Calculations on Ce4O4S3 (Pbam, #55) (at 300 K) with r2SCAN yield a κ_L of 1.9 W m-1 K-1, a lattice thermal conductivity κ_l in the absence of isotopic disorder of 1.9 W m-1 K-1, a phonon thermal conductivity κ_ph in grains of size 100 nm of 1.5 W m-1 K-1, a lattice contribution to the thermal diffusivity of 0.94 mm²/s, a C_V of 2.04 MJ/(m³ K) and a heat-capacity-weighted anharmonic linewidth (% of frequency) of 3.2.
With r2SCAN, we obtain for SrCa5O6 (C2/m, #12) (at 300 K) a κ_L of 8.9 W m-1 K-1, a lattice thermal conductivity κ_l in the absence of isotopic disorder of 9.0 W m-1 K-1, a phonon thermal conductivity κ_ph in grains of size 100 nm of 5.5 W m-1 K-1, a lattice contribution to the thermal diffusivity of 3.6 mm²/s, a C_V of 2.46 MJ/(m³ K) and a heat-capacity-weighted anharmonic linewidth (% of frequency) of 1.9.